Compound & Space group & Method & Remark & ΔE$_{mix}$ vs. R$\bar{3}$c LaGaO$_3$ and R$\bar{3}$c LaInO$_3$ [meV/atom] \\
\hline
La2InGaO6 & R-3 & MACE-MPA-0 (machine-learned potential) & doubtful: the cell and its end members may not have kept one structure & 9.289 \\